When O3-NaVS2 (R-3m) is calculated with r²SCAN, the 3d orbital population per V atom (occupied states) is 3.6, the V 3d-band center vs. EF (occupied states) is -2.05 eV, the 3p orbital population per S atom (occupied states) is 4.9 and the S 3p-band center vs. EF (occupied states) is -3.30 eV.